MS-B86bl run on FeCr3Mo2 (R-3m), at 4 GPa finished: density of states within about 0.2 eV of the Fermi level = 1.304 states/eV per atom
WC run on BiScBa2O6 (Fm-3m) finished: electron effective mass = 0.53 electron masses